Computed values

lead selenide (P6₃mc), hole transport
functional: HSE06+SOC
Seebeck coefficient at 600 K (doping 1e+18 per cm³): 5 μV/K
Seebeck coefficient at 600 K (doping 1e+19 per cm³): 121 μV/K
Seebeck coefficient at 600 K (doping 1e+20 per cm³): 116 μV/K

CsCu3O2 (P-3m1)
functional: r2SCAN meta-GGA
electronic permittivity: 4.49
ionic permittivity: 3.55
refractive index: 2.12
birefringence: 0.557
reflectance below the gap: 0.129
electronic polarisability: 16.2 Å³ per formula unit